Calculated properties

With r2SCAN + T-matrix and Boltzmann transport, we obtain for a substitutional vanadium dopant in diamond (carbon) (defect charge +1, V in a relaxed off-site position, scattering by free carriers excluded, 1e20 defects per cm³) (remark: this method missed its lab check on dopants that give free carriers) a lattice thermal conductivity at 300 K (with only the defect's mass change) of 705 W/(m K) and a lattice thermal conductivity at 300 K (with only the defect's force-constant change) of 859 W/(m K).
Calculations on Ga on Si's site in 4H-SiC (space group P63mc) (4H polytype, hexagonal (h) Si site, charge -1, no free-carrier scattering, 1e20 defects/cm³, averaged over directions) with PBEsol (partly with r2SCAN force constants) + T-matrix and Boltzmann transport (remark: the same calculation in r2SCAN missed its lab check on dopants that give free carriers; the defect's scattering is probably a little low; from a small supercell, whose images affect the defect strongly) yield a lattice thermal conductivity at 300 K (with only the defect's force-constant change) of 368 W/(m K).
With PBEsol (partly with r2SCAN force constants) + T-matrix and Boltzmann transport, we obtain for the point defect Ni$_{\mathrm{i}}$ in diamond cubic elemental silicon (electrically neutral) (remark: the same calculation in r2SCAN missed its lab check; rough, as an atom is too loosely held to be harmonic) a lattice thermal conductivity at 300 K (1e17 defects/cm³) of 131 W/(m K), a lattice thermal conductivity at 300 K (1e18 defects/cm³) of 127 W/(m K), a lattice thermal conductivity at 300 K (1e19 defects/cm³) of 108 W/(m K), a lattice thermal conductivity at 300 K (1e20 defects/cm³) of 63.1 W/(m K) and a lattice thermal conductivity at 300 K (1e21 defects/cm³) of 25.7 W/(m K).
Calculations on the point defect Al$_{\mathrm{i}}$ in zinc blende indium monophosphide (q = +3, no scattering by free electrons or holes) with HSE06 (partly with r2SCAN force constants) + T-matrix and Boltzmann transport (remark: the same calculation in r2SCAN missed its lab check on dopants that give free carriers; the defect's scattering is probably a little low) yield a lattice thermal conductivity at 300 K (1e17 defects/cm³) of 71.3 W/(m K), a lattice thermal conductivity at 300 K (1e18 defects/cm³) of 67.8 W/(m K), a lattice thermal conductivity at 300 K (1e19 defects/cm³) of 49.8 W/(m K), a lattice thermal conductivity at 300 K (1e20 defects/cm³) of 24.4 W/(m K) and a lattice thermal conductivity at 300 K (1e21 defects/cm³) of 12.6 W/(m K).
With r2SCAN + T-matrix and Boltzmann transport, we obtain for the point defect Zn$_{\mathrm{Al}}$ in B3 aluminium arsenide (defect charge -1, concentration 1e20 cm⁻³, carrier-phonon scattering not included) (remark: this method missed its lab check on dopants that give free carriers) a lattice thermal conductivity at 300 K (with only the defect's mass change) of 66.5 W/(m K).
With r2SCAN + T-matrix and Boltzmann transport, we obtain for the point defect Au$_{\mathrm{Ga}}$ in beta-gallium sesquioxide (space group C2/m) (1×10²⁰ defects per cm³ on octahedral gallium sites, each of charge +2, ignoring scattering by free electrons and holes, mean over crystal directions) (remark: this method missed its lab check on dopants that give free carriers) a lattice thermal conductivity at 300 K (with only the defect's mass change) of 15.4 W/(m K).
With PBEsol (partly with r2SCAN force constants) + T-matrix and Boltzmann transport, we obtain for the point defect H$_{\mathrm{i}}$ in BN (boron nitride) (space group F-43m) (defect charge -1, concentration 1e20 cm⁻³, carrier-phonon scattering not included) (remark: the same calculation in r2SCAN missed its lab check on dopants that give free carriers; the defect's scattering is probably a little low) a lattice thermal conductivity at 300 K (with only the defect's force-constant change, as if it had no mass) of 438 W/(m K).
Calculations on Sb on Ga's site in ZnInGaO4 (space group R3m) (ordered model, charge +2, no free-carrier scattering, 1e20 defects/cm³, averaged over directions) with PBEsol (partly with r2SCAN force constants) + T-matrix and Boltzmann transport (remark: the same calculation in r2SCAN missed its lab check on dopants that give free carriers; the defect's scattering is probably a little low; the real, disordered material conducts heat much less well) yield a lattice thermal conductivity at 300 K (with only the defect's force-constant change) of 21.3 W/(m K).
With PBEsol (partly with r2SCAN force constants) + T-matrix and Boltzmann transport, we obtain for a vanadium-on-Al substitution in α-aluminum(III) oxide (space group R-3c) (q = -1, S = 3/2, without phonon–carrier scattering, n$_{def}$ = 1×10²⁰ cm⁻³) (remark: the same calculation in r2SCAN missed its lab check on dopants that give free carriers; the defect's scattering is probably a little low; leaves out scattering by the defect's spin or reorientation) a lattice thermal conductivity at 300 K (perpendicular to c) of 32.0 W/(m K) and a lattice thermal conductivity at 300 K (along c) of 32.0 W/(m K).
Calculations on the point defect C$_{\mathrm{Al}}$ in wurtzite aluminium nitride (defect charge +1, concentration 1e20 cm⁻³, carrier-phonon scattering not included) with r2SCAN + T-matrix and Boltzmann transport (remark: this method missed its lab check on dopants that give free carriers; the defect's scattering is probably a little low) yield a lattice thermal conductivity at 300 K (perpendicular to c) of 252 W/(m K) and a lattice thermal conductivity at 300 K (along c) of 230 W/(m K).
Calculations on the point defect Co$_{\mathrm{Mg}}$ in MgO (magnesium monoxide) (space group Fm-3m) (defect charge +1, concentration 1e20 cm⁻³, carrier-phonon scattering not included) with HSE06 (partly with r2SCAN force constants) + T-matrix and Boltzmann transport (remark: the same calculation in r2SCAN missed its lab check on dopants that give free carriers; the defect's scattering is probably a little low) yield a lattice thermal conductivity at 300 K (with only the defect's force-constant change) of 49.2 W/(m K).
Calculations on the point defect Sn$_{\mathrm{Si}}$ in beta-trisilicon tetranitride (q = -2, Sn relaxed off-site to a vacancy–interstitial-like geometry, no electron–phonon scattering, isotropic average) with PBEsol (partly with r2SCAN force constants) + T-matrix and Boltzmann transport (remark: the same calculation in r2SCAN missed its lab check on dopants that give free carriers; the defect's scattering is probably a little low; this method makes the pure crystal's conductivity far too high) yield a lattice thermal conductivity at 300 K (1e17 defects/cm³) of 162 W/(m K), a lattice thermal conductivity at 300 K (1e18 defects/cm³) of 156 W/(m K), a lattice thermal conductivity at 300 K (1e19 defects/cm³) of 123 W/(m K) and a lattice thermal conductivity at 300 K (1e20 defects/cm³) of 53.3 W/(m K).
Calculations on Ga on Sn's site in rutile SnO2 (space group P42/mnm) (charge -1, no free-carrier scattering, averaged over directions) with HSE06 (partly with r2SCAN force constants) + T-matrix and Boltzmann transport (remark: the same calculation in r2SCAN missed its lab check on dopants that give free carriers; the defect's scattering is probably a little low) yield a lattice thermal conductivity at 300 K (1e17 defects/cm³) of 47.7 W/(m K), a lattice thermal conductivity at 300 K (1e18 defects/cm³) of 47.7 W/(m K), a lattice thermal conductivity at 300 K (1e19 defects/cm³) of 47.3 W/(m K), a lattice thermal conductivity at 300 K (1e20 defects/cm³) of 43.8 W/(m K) and a lattice thermal conductivity at 300 K (1e21 defects/cm³) of 28.8 W/(m K).
With r2SCAN + T-matrix and Boltzmann transport, we obtain for the point defect Hf$_{\mathrm{Ga}}$ in cubic gallium monophosphide (defect charge +1, concentration 1e20 cm⁻³, carrier-phonon scattering not included) (remark: this method missed its lab check on dopants that give free carriers; the defect's scattering is probably a little low) a lattice thermal conductivity at 300 K (with only the defect's force-constant change) of 46.7 W/(m K).
With r2SCAN + T-matrix and Boltzmann transport, we obtain for the point defect C$_{\mathrm{Hf}}$ in m-hafnium(IV) oxide (direction-averaged, neutral vacancy-interstitial-type complex with carbon off-center, concentration 1x10^20 cm^-3) (remark: this method missed its lab check; the host's anharmonic force constants fit less well than usual) a lattice thermal conductivity at 300 K (free paths limited by boundaries to 20 nm) of 4.29 W/(m K), a lattice thermal conductivity at 300 K (free paths limited by boundaries to 100 nm) of 6.14 W/(m K) and a lattice thermal conductivity at 300 K (free paths limited by boundaries to 1000 nm) of 8.32 W/(m K).
With HSE06 (partly with r2SCAN force constants) + T-matrix and Boltzmann transport, we obtain for the point defect Mo$_{\mathrm{Ga}}$ in wurtzite gallium mononitride (q = +1, S = 2/2, n$_{def}$ = 1×10²⁰ cm⁻³, without phonon–carrier scattering, orientational average) (remark: the same calculation in r2SCAN missed its lab check on dopants that give free carriers; the defect's scattering is probably a little low; leaves out scattering by the defect's spin or reorientation; from a small supercell, whose images affect the defect strongly) a lattice thermal conductivity at 300 K (free paths limited by boundaries to 20 nm) of 17.7 W/(m K), a lattice thermal conductivity at 300 K (free paths limited by boundaries to 100 nm) of 40.9 W/(m K) and a lattice thermal conductivity at 300 K (free paths limited by boundaries to 1000 nm) of 81.2 W/(m K).